Simulation summary

| formula | space group | system | functional | remark | result |
|---|---|---|---|---|---|
| H-covered Ge(111) | - | reaction SiH3(g) + H* → SiH4(g) (abstraction by a radical) at a surface Ge atom, lateral cell area of 1.25 nm² | RPBE//r2SCAN+rVV10 | not checked against measurements; its electronic state is in doubt | reaction energy (from the separated reactants to the adsorbed products, before desorption) -0.79 eV; desorption energy of the gaseous product -0.14 eV |
| quartz (SiO2) | P3_221 | defect pair of a fluorine-on-oxygen substitution and a phosphorus-on-silicon substitution, charge +1, spin 1/2, about C1 symmetry, nucleus: O with 1 P at 1.55 Å and 1 Si at 1.68 Å, 1.55 Å from the atom with the most spin | r2SCAN on HSE06 geometries | this charge is never the stable one; in a test radical the isotropic part was over 25% off the all-electron value | isotropic ¹⁷O hyperfine coupling a -43.7 MHz; axial ¹⁷O hyperfine coupling b (A∥ = a + 2b) -19.8 MHz |
| thermal ALD of CuAl2 on Al-terminated θ-CuAl2(001) from [Cu(Me-amd)]2, then Al(CH3CH(CH2)CH3)3 | - | doses: 10 Pa for 2 s then 100 Pa for 10 s, with 5 s purges, Me-amd: N,N'-dimethylacetamidinate | a mean-field microkinetic model on RPBE//rev-vdW-DF2 (worse than guessing on published processes) | this model missed its lab check; growth from the precursor alone may be false; the precursor already loosens a ligand as it lands; the model has no sink for the precursor's carbon, so any that stays limits growth; saturation is unsure, as dense layers rebuild the surface; no growth of CuAl2, with solid C favoured; that may be false, as this functional puts deposition too far uphill; not yet steady | net Al growth per cycle (300 °C) 0.00 atoms/nm²; net Cu growth per cycle (300 °C) 0.011 atoms/nm² |
| transition state of the gas-phase protolysis MoCp(CO)2(NO) + HCOOH → Mo(HCOO)(CO)2(NO) + CpH | - | on the singlet surface | ωB97X-D3(BJ) | - | magnitude of the imaginary frequency 1361 cm-1; total Hirshfeld charge on the first reactant's atoms 0.14 e |
| gas-phase dissociative electron attachment e⁻ + MgH(NMe2) → MgH + NMe2⁻ | - | - | PBE0-D3(BJ)//ωB97X-D3(BJ) | not checked against measurements | thermochemical threshold energy at 0 K 2.30 eV |
| H interstitial in 1:1:4 (In:Ga:Zn) amorphous In-Ga-Zn oxide | - | charge +1, H bonded to an O whose neighbours are Ga at 1.99 Å, Zn at 2.01 Å, Zn at 2.18 Å, next O at 1.88 Å from the H | r2SCAN meta-GGA | a learned potential made the glass; this method's wavenumbers just missed their lab check | harmonic O-H stretch wavenumber 3431 cm-1; O-H bond length 0.979 Å; Bader charge of H 0.60 e |
| the gas-phase dissociative electron attachment e⁻ + tfac → CH3C(O)CHCCF3⁻ + O | - | parent molecule: the neutral radical of the trifluoroacetylacetonato ligand | PBE0-D3(BJ)//ωB97X-D3(BJ) | not checked against measurements | thermochemical threshold energy at 0 K 2.95 eV |
| rutile TiO2 | - | (100) film strained 50% of the way to the lattice of RhO2, space group Pnn2, the ideal rutile cell's axes | r2SCAN+rVV10 | not checked against measurements; functionals disagree on whether it's polar; the cell is polar, so this may be a frozen ferroelectric's response; undoped rutile TiO2 comes out much too soft | ionic polarization from formal charges 10.4 μC/cm² |
| the gas-phase reaction CH3CH(CH3)CHC(CH3)CH3 → Hdmpd + H2 | - | Hdmpd: 2,4-dimethyl-1,3-pentadiene | r2SCAN+rVV10//PBE0-D3(BJ) | the same calculation in ωB97M-V missed its lab check on main-group barriers | activation enthalpy at 298 K (one step) 238.7 kJ/mol |
| In-Ga-Zn oxide (amorphous, 1:1:2 metal atomic ratio) | - | O atom (of a hydroxyl; neighbours Ga at 1.88 Å (which has 4 O), In at 2.15 Å (4 O); H at 0.966 Å; 0.97 Å from the defect) at interstitial H (charge -1; as a hydroxyl; nearest metals Ga at 2.4 Å, In at 2.6 Å, Zn at 2.9 Å, Ga at 3.1 Å and Ga at 3.3 Å) | r2SCAN meta-GGA | not checked against measurements; a learned potential made the glass; metals trap two of the electrons, and in HSE06 such forms are almost never as stable as charge +1; includes a lasting rearrangement of the glass; without the cell's charged background, about 0.2 eV higher per unit of positive charge; with the core hole its sign may differ | initial-state O 1s binding-energy shift (relative to its element's mean in the defect-free film) 0.86 eV; initial-state O 1s binding-energy shift (relative to the same atom without the defect) 1.13 eV |
| amorphous InGaZnO4 (cooled at 3 K/ps) | - | O atom (bonded to 1 In and 3 Ga; 3.97 Å from the defect) at interstitial H (charge +1; as a hydroxyl; nearest metals Ga at 2.4 Å, In at 2.6 Å, Zn at 2.7 Å, Zn at 2.7 Å and Ga at 2.9 Å) | HSE06 on r2SCAN geometries | such values missed their lab check; a learned potential made the glass | quadrupole coupling C_Q of ¹⁷O -3.26 MHz |
| InAs | F-43m | Li interstitial at the (111) coherent twin boundary, ortho-twin, in the +1 charge state | r2SCAN meta-GGA | - | Bader charge of Li (on the lowest site in the fault) 0.88 e; distance from Li to its nearest atom (on the lowest site in the fault) 2.638 Å; Bader charge of Li (far from the fault) 0.88 e; distance from Li to its nearest atom (far from the fault) 2.639 Å |
| C | Fd-3m | substitutional sulfur, 1 × 10²⁰ cm⁻³ defects in the +1 charge state, 1 unpaired electron each, excluding scattering by free carriers | PBEsol (partly with r2SCAN force constants) + T-matrix and Boltzmann transport | the same calculation in r2SCAN missed its lab check on dopants that give free carriers; leaves out scattering by the defect's spin or reorientation; from a small supercell, whose images affect the defect strongly; the force constants are rough | mean phonon-defect scattering rate from the mass change alone (4 THz) 0.14 ns⁻¹; mean phonon-defect scattering rate from the mass change alone (6 THz) 0.85 ns⁻¹; mean phonon-defect scattering rate from the mass change alone (8 THz) 3.6 ns⁻¹; mean phonon-defect scattering rate from the mass change alone (12 THz) 54 ns⁻¹; mean phonon-defect scattering rate from the mass change alone (16 THz) 120 ns⁻¹; mean phonon-defect scattering rate from the mass change alone (24 THz) 63 ns⁻¹ |
| bare molybdenum(110) | - | reaction Ru(tmm)(CO)3 → C7H5O3Ru* + H* (by C-H scission; Ru(tmm)(CO)3 = tricarbonyl(trimethylenemethane)ruthenium) at a full inhibitor layer of bis(dimethylamino)dimethylsilane (bound by SiMe2(NMe2)2 → SiC6H17N2* + ½ H2; 2.0 per nm²), slab cell with a surface area of 1.54 nm² | optB88-vdW//r2SCAN+rVV10 | not checked against measurements; an unconfirmed saddle; the inhibitors move aside, over an unknown barrier | transition-state energy (relative to the separated reactants) -0.31 eV; shift of the transition-state energy by the inhibitor (inhibited less uninhibited surface, each at its best site) 3.98 eV |
| F atom loss from gaseous WF3Cl2 to form WF2Cl2 | - | - | CCSD(T)//ωB97X-D3(BJ) | not checked against measurements | bond dissociation energy at 0 K 4.80 eV |
| Si0.5Ge0.5(100)-(2×1):H (1 H per dimer atom) | - | reaction Ge-H* + SiHCl3 → Ge-SiHCl2* + HCl, slab cell with a surface area of 1.22 nm² | rev-vdW-DF2//r2SCAN+rVV10 | not checked against measurements; one random arrangement of the alloy; other bonds change too | reaction energy (from the separated reactants to the adsorbed products) 0.23 eV; reaction energy (from the separated reactants to the separated products) 0.37 eV; desorption energy of the gaseous product 0.13 eV |
| amorphous indium-zinc oxide (1:2 In:Zn) | - | In atom (bonded to 5 O; 3.93 Å from the defect) at an O vacancy holding one H (charge +1; as H on metal; the missing O was bonded to 1 In and 3 Zn; nearest metals Zn at 1.6 Å, Zn at 2.3 Å, In at 2.3 Å, Zn at 2.9 Å and Zn at 3.6 Å) | r2SCAN meta-GGA | not checked against measurements; a learned potential made the glass; includes a lasting rearrangement of the glass; without the cell's charged background, about 0.2 eV higher per unit of positive charge; with the core hole its sign may differ | initial-state In 1s binding-energy shift (relative to its element's mean in the defect-free film) -0.36 eV; initial-state In 1s binding-energy shift (relative to the same atom without the defect) -0.20 eV |
| clean (111) surface of copper | - | C atom (bonded to 2 F and C, and to Cu of the surface; one of 2 alike) of intact adsorbed hexafluorobutadiene, adsorption density 1.14 nm⁻² | r2SCAN on r2SCAN+rVV10 geometries | - | Bader charge of C (ground state) 1.04 e; Bader charge of C (with the core hole, counting its charge) 0.25 e; adsorbate's gain of Bader electrons with the core hole (which overstates the charge transfer) 0.77 |
| F-43m GaAs containing 3.4×10²⁰ cm⁻³ of S_As defects (1.56% of As sites) | - | neutral dopants arranged periodically, fixed undoped r2SCAN cell, without spin-orbit interaction | LAK on r2SCAN geometries | the same calculation in HSE06 missed its lab check; the Fermi level is uncertain; the sampled k-points may miss some valleys | Fermi level above the valence band edge 1.886 eV; rise of the absorption edge 0.515 eV |
| P-for-Si substitution at the (114)[1-10] symmetric tilt grain boundary in WSi2 with the C11b structure | - | Si substitutional site, 3.5 Å off the boundary plane, 1 solute/0.82 nm² | r2SCAN meta-GGA | not checked against measurements | segregation energy from a substitutional site in bulk WSi2 (negative if bound) -0.30 eV |
| wurtzite Al0.67Sc0.33N co-doped with Zn on 4.17% of cation sites and O on 4.17% of anion sites | - | stress-free, Al30Sc16Zn2N46O2 SQS supercell, one configuration, monodomain | DFT-LDA | not checked against measurements | piezoelectric constant e33 3.25 C/m²; piezoelectric constant e31 -0.83 C/m²; piezoelectric constant e15 -0.25 C/m²; piezoelectric constant e31,f of a clamped film -3.45 C/m² |
| bare Ru(0001) | - | reaction [C5H6O2]H* + Hf(MeCp)2Me(OMe) → [C5H6O2]Hf(MeCp)2(OMe)* + CH4 (Hf(MeCp)2Me(OMe) = methoxo(methyl)bis(methylcyclopentadienyl)hafnium) at a full inhibitor layer of acetylacetone (enol) (bound by Hacac → C5H7O2* + ½ H2; 2.5 per nm²), 1.57 nm² cell, gas at 10 Pa | transition-state theory on rev-vdW-DF2//r2SCAN+rVV10 | not checked against measurements; with estimated vibrations | Arrhenius activation energy of the reaction from the adsorbed state (250 °C) 1.11 eV; log10 of the rate constant of the reaction from the adsorbed state in s⁻¹ (250 °C) -0.2; log10 of the reverse rate constant in s⁻¹ (250 °C) -4.6; Arrhenius activation energy of desorption of the gaseous product (250 °C) 0.34 eV; log10 of the rate constant of desorption of the gaseous product in s⁻¹ (250 °C) 12.0; log10 of the reaction probability per collision (250 °C) -11.7 |
| Ge–Sn bond cleavage in GeH2(OH)-SnH3 (a cluster model of GeSn) by HF in aqueous solution | - | 1 M etchant, 3 more waters treated explicitly, associative channel | LC-ωPBE-D3(BJ)/SMD//B3LYP-D4 | this method missed its lab check; the change with temperature is unreliable | log10 of the Eyring rate per bond in s⁻¹ (80 °C, 1 mol/L of etchant) -7.2 |
| aqueous-phase reaction of H2O with SiHF2-SiH3 (Si cluster model) that breaks the Si-Si bond | - | associative mechanism, in pure water, 3 extra water molecules treated explicitly | ωB97M-V/SMD//B3LYP-D4 | this method missed its lab check; the change with temperature is unreliable | Gibbs energy barrier at 80 °C (largest rise from the reactants or any minimum reached first) 92.9 kJ/mol; log10 of the Eyring rate per bond in s⁻¹ (80 °C, in pure water) -0.9; Gibbs energy barrier at 160 °C (largest rise from the reactants or any minimum reached first) 106.0 kJ/mol; log10 of the Eyring rate per bond in s⁻¹ (160 °C, in pure water) 0.2 |